{"compound": "tetragonal KLaTcO₄", "space_group": "No. 129", "method": "r2SCANh", "r2SCANh band gap [eV]": 2.29, "difference between the direct and fundamental band gaps (r2SCANh) [eV]": 0.00}
{"compound": "trigonal RbCoGe₂O₆", "space_group": "No. 162", "method": "r2SCAN+rVV10", "formation energy [eV atom⁻¹]": -1.66}
{"compound": "rhombohedral MgSiF₆", "space_group": "No. 148", "method": "r2SCAN0", "mean atomic volume [Å^3/atom]": 11.1}
{"compound": "cubic CaF₂", "space_group": "No. 225", "method": "HSE06", "formation energy [eV atom⁻¹]": -4.08, "measured": "formation enthalpy -1219.6 kJ/mol"}
{"compound": "tetragonal Na₂C₂", "space_group": "No. 136", "method": "r2SCAN", "calculated min. direct gap [eV]": 4.77}
{"compound": "triclinic FeZrF₆", "space_group": "No. 2", "method": "r2SCAN+U", "mean atomic volume [Å^3/atom]": 15.5}
{"compound": "NaCrSe", "space_group": "P4/nmm", "method": "r2SCAN", "largest atomic magnetic moment [μ_B]": 3.74, "magnetisation μ0M [T]": 0.00, "Fermi-level spin polarization magnitude [%]": 0.0, "magnetic energy difference ΔE = E_other − EFM (lowest-energy other order) [meV per magnetic atom]": -1036}
{"compound": "tetragonal HoCo₂Ge₂", "space_group": "No. 139", "method": "PBE", "formation energy [eV atom⁻¹]": -0.60}
{"compound": "trigonal Rb₂HfF₆", "space_group": "No. 164", "method": "HSE06", "calculated E_gap [eV]": 9.54}
{"compound": "cubic TlBr₃", "space_group": "No. 214", "method": "r2SCAN", "calculated E_gap [eV]": 2.16}
{"compound": "hexagonal AuWS₂", "space_group": "No. 194", "method": "PBE", "mean atomic volume [Å^3/atom]": 21.1}
{"compound": "orthorhombic Tl₂CdF₄", "space_group": "No. 55", "method": "r2SCAN", "mean atomic volume [Å^3/atom]": 18.7}
{"compound": "rhombohedral Ba₂Pt₃Zn₁₄", "space_group": "No. 166", "method": "r2SCAN", "mean atomic volume [Å^3/atom]": 17.5}
{"compound": "rhombohedral TiVCl₆", "space_group": "No. 148", "method": "PBE", "largest atomic magnetic moment [μ_B]": 2.06, "magnetisation μ0M [T]": 0.19, "Fermi-level spin polarization magnitude [%]": 100, "magnetic energy difference ΔE = E_other − EFM (lowest-energy other order) [meV per magnetic atom]": 38}
{"compound": "beta-V2O5", "space_group": "P21/m", "method": "r2SCAN+rVV10", "D_calc [g cm⁻³]": 3.87, "cohesive energy per atom [eV atom⁻¹]": 5.94, "measured": "V2O5 (Pmmn): cohesive energy 5.56 eV per atom; V2O5 (rhombic, Pmmn): density 3.357 g/cm³ (291 K)"}
{"compound": "SrGe3Br6", "space_group": "P3m1", "method": "r2SCAN+rVV10", "formation energy [eV atom⁻¹]": -1.00}
{"compound": "KLiFe2O4", "space_group": "P6322", "method": "r2SCAN", "net magnetization [Bohr magnetons per atom]": 0.00}
{"compound": "YFeSi", "space_group": "P4/nmm", "method": "r2SCAN", "formation energy [eV atom⁻¹]": -0.55}
{"compound": "IrSbAs", "space_group": "P21/c", "method": "r2SCAN", "mean atomic volume [Å^3/atom]": 20.0}
{"compound": "rhombohedral IrCu₃H₆", "space_group": "No. 166", "method": "HSE06", "calculated E_gap [eV]": 2.15}
{"compound": "orthorhombic Li₂MnF₄", "space_group": "No. 41", "method": "a learned potential, harmonic, on a structure that the potential relaxed and DFT didn't", "lowest Γ-point optical phonon frequency from a machine-learned potential (negative if imaginary) [cm^-1]": 48, "highest Γ-point phonon frequency without LO-TO splitting (machine-learning potential) [cm^-1]": 563, "minimum phonon frequency over cell-doubling q-points with a machine-learned interatomic potential (negative values denote imaginary frequencies) [cm^-1]": 67, "wavenumber of the largest imaginary mode from a machine-learned force field (written as negative, 0 if absent) [cm^-1]": 0, "highest phonon frequency from a machine-learned interatomic potential [cm^-1]": 638, "MLIP-predicted mean phonon wavenumber [cm^-1]": 307}
{"compound": "hexagonal Sc₃Pd₃SbAs₂", "space_group": "No. 189", "method": "r2SCAN", "compression modulus [GPa]": 123}
{"compound": "monoclinic Cs₃RhF₆", "space_group": "No. 12", "method": "r2SCAN", "formation energy [eV atom⁻¹]": -2.61}
{"compound": "MnBe2", "space_group": "P63/mmc", "method": "r2SCAN, by a search for non-collinear orders", "net magnetic moment (non-collinear calculation) [μB per formula unit]": 0.00}
{"compound": "rhombohedral Na₂RuTaO₆", "space_group": "No. 146", "method": "r2SCAN", "net magnetization [Bohr magnetons per atom]": 0.00}
{"compound": "tetragonal FeB₂O₄", "space_group": "No. 122", "method": "r2SCAN+U", "remark": "the magnetic order is undecided", "net magnetization [Bohr magnetons per atom]": 0.19}
{"compound": "rhombohedral Bi₂InTe₄", "space_group": "No. 166", "method": "r2SCAN+rVV10", "net magnetization [Bohr magnetons per atom]": 0.00}
{"compound": "cubic AgCu₃TiS₄", "space_group": "No. 215", "method": "DD-r2SCANH with spin-orbit coupling", "calculated E_gap [eV]": 2.69}
{"compound": "orthorhombic Cs₂AgNbS₄", "space_group": "No. 70", "method": "DD-r2SCANH with spin-orbit coupling", "lowest direct band-to-band transition energy minus band gap in DD-r2SCANH [eV]": 0.17}
{"compound": "trigonal Pb₆As₂S₉", "space_group": "No. 147", "method": "r2SCAN", "D_calc [g cm⁻³]": 6.00, "cohesive energy per atom [eV atom⁻¹]": 3.36}
{"compound": "LaNiO2", "space_group": "C2/m", "method": "r2SCAN+U", "D_calc [g cm⁻³]": 5.26}
{"compound": "tetragonal Ca₂V₃O₅", "space_group": "No. 84", "method": "r2SCAN", "D_calc [g cm⁻³]": 4.61, "energy above the convex hull of competing phases [meV atom⁻¹]": 79, "cohesive energy per atom [eV atom⁻¹]": 5.81}